Calculated properties

La12Ni6Te in Im-3, #204
functional: r²SCAN
unscreened Drude plasma energy: 1.66 eV
position of the lowest plasmon resonance: 10.46 eV
localized surface plasmon resonance quality factor −ε_1/ε_2 at 633 nm: 0.17
solar absorptance at zero transmittance: 40 %
VLT (10 nm film): 29 %
mean ε2 over 800–2500 nm (interband only, no Drude term): 43